Computed values

According to PBEsol+DMFT, BaRuSb in P4/nmm has a highest long-lived on-site d-electron moment in the paramagnetic (PM) phase of 0.073 Bohr magnetons, an instantaneous d-shell moment (maximum over sites) of 1.438 Bohr magnetons and a QP mass enhancement of 1.078.
According to PBEsol+DMFT, WC-type MoP has a highest long-lived on-site d-electron moment in the paramagnetic (PM) phase of 0.097 Bohr magnetons, an instantaneous d-shell moment (maximum over sites) of 1.715 Bohr magnetons and a QP mass enhancement of 1.090.
According to PBEsol+DMFT, GeV$_3$C$_3$Sn in Amm2 has a highest long-lived on-site d-electron moment in the paramagnetic (PM) phase of 0.260 Bohr magnetons, an instantaneous d-shell moment (maximum over sites) of 1.772 Bohr magnetons and a QP mass enhancement of 1.219.
At the PBEsol+DMFT level, BiFeB$_2$O$_6$ in R-3 (remark: not the ground state) shows a highest long-lived on-site d-electron moment in the paramagnetic (PM) phase of 4.730 Bohr magnetons and an instantaneous d-shell moment (maximum over sites) of 4.754 Bohr magnetons.